First-principles data

[HISS] boron substituting for carbon with added hydrogen close to the interface of SiO2 with the (0001) and (000-1) faces of 4H-SiC, in the 4H-SiC, 1.3 Å away from interface 1 with SiO2, Si face (0001) (remark: one site in one model; one charge is only metastable; includes a wider rearrangement of the stack; its depth differs with its charge; the same calculation in HSE06 missed its lab check): thermodynamic transition level ε(+2/+1) relative to the 4H-SiC valence band maximum = -1.20 eV